First-principles data

We ran DFT (PBEsol) on the band of the antisymmetric Si-C stretch of CH3 bonded to Si (mixed with the rock of CH3 bonded to Si; skeletal bend at Si bonded to two C, N and O; one mode per cell) at the reacting site after the step O-H* + SiMe3(NEt2) → O-SiMe2(NEt2)* + CH4 on α-cristobalite SiO2(101) with 4.9 single silanols per nm² (1.6 nm² cell) (remark: such values missed their lab check in r2SCAN+rVV10; the product may have lower forms) and found that its ν̃_harm is 787 1/cm.